First-principles data

harmonic transition-state theory on rev-vdW-DF2 gives the reaction cyclo[CH2CH2CH2CHCHCH]* → chd* + H* on Ru(0001) (chd: 1,3-cyclohexadiene) (remark: this method missed its lab check on barriers) a log10 of the forward rate constant in s⁻¹ (200 °C) of 9.4, a log10 of the forward rate constant in s⁻¹ (300 °C) of 10.1, a log10 of the forward rate constant in s⁻¹ (400 °C) of 10.6 and a log10 of the backward rate constant in s⁻¹ (300 °C, per site at unit coverages) of 6.6.
harmonic transition-state theory on rev-vdW-DF2 predicts that the surface reaction BH3_ads → BH2_ads + H_ads on Mo(110) with 8.9 × 10¹⁴ cm⁻² of preadsorbed Cl (lateral cell area: 1.12 nm²) (remark: this method missed its lab check on clean surfaces' barriers; the layer rearranges into a higher form than its reference, and a lower one may exist) has a log10 of the forward rate constant in s⁻¹ (200 °C) of 9.9, a log10 of the forward rate constant in s⁻¹ (300 °C) of 10.4, a log10 of the forward rate constant in s⁻¹ (400 °C) of 10.8 and a log10 of the backward rate constant in s⁻¹ (300 °C, per site at unit coverages) of 8.1.